DFT results

| compound | method | remark | result |
|---|---|---|---|
| Fddd Sc2S3(001) on Fm-3m Ar(110) | r2SCAN+rVV10 with HSE06 band edges | - | valence-band edge of Sc2S3 above that of Ar 5.63 eV; conduction-band edge of Sc2S3 above that of Ar -2.85 eV |
| hexagonal MoP(10-10)/cubic GaP(110) interface | r2SCAN+rVV10 | this method failed a lab check: work of separation | work of separation (WoS) 1.12 J/m^2 |
| face-centered cubic Al(100)/cubic Rb2Se(111) interface, lattice match 2 | r2SCAN+rVV10 | - | minimum atom–atom distance between film and substrate 3.66 angstrom; interface dipole potential step ΔV 1.28 eV |
| rhombohedral RbLuO2(0001)/tetragonal CuInSe2(101) interface | r2SCAN+rVV10 | - | work of separation (WoS) 0.402 J/m^2; minimum atom–atom distance between film and substrate 3.49 angstrom; interface dipole potential step ΔV -3.62 eV |
| cubic Ba2MgWO6(100)/tetragonal BaTiO3(100) stack | r2SCAN+rVV10 with HSE06 band edges | - | valence-band edge of Ba2MgWO6 above that of BaTiO3 -0.451 eV; conduction-band edge of Ba2MgWO6 above that of BaTiO3 0.554 eV |
| orthorhombic IrGe(001) on a hexagonal BN(0001) substrate | r2SCAN+rVV10 with HSE06 band edges | this method failed a lab check: a barrier's change between two metals on one substrate | Φ_Bn 3.01 eV; Φ_Bp 2.51 eV |
| cubic ZnSe(110)/orthorhombic Sr2Ta2O7(010) stack | r2SCAN+rVV10 with HSE06 band edges | - | valence-band edge of ZnSe above that of Sr2Ta2O7 2.68 eV; conduction-band edge of ZnSe above that of Sr2Ta2O7 0.660 eV |
| face-centered cubic Pd(111)/B2 NdHg(111) interface | r2SCAN+rVV10 | - | work of separation (WoS) 3.59 J/m^2; minimum atom–atom distance between film and substrate 2.72 angstrom; contact potential difference V_CPD 2.73 eV |
| face-centered cubic Al(110)/orthorhombic Cu3AsS4(010) interface | r2SCAN+rVV10 | this method failed a lab check: work of separation | work of separation (WoS) 1.62 J/m^2 |
| Au(111)/1L-GaSe contact | r2SCAN+rVV10 with HSE06 band edges | this method failed a lab check: a barrier's change between two contacts, against spectra | Φ_Bn 1.08 eV; Φ_Bp 1.91 eV |
| double-layer PdSeO3 | r2SCAN+rVV10 | this method failed a lab check: normal stiffness | normal interface stiffness (K_nn) 93.3 GPa/nm |
| hexagonal Zr3Al3C5(0001)/monoclinic Al2O3(100) interface | r2SCAN+rVV10 | - | minimum atom–atom distance between film and substrate 1.97 angstrom; interface dipole potential step ΔV 1.18 eV |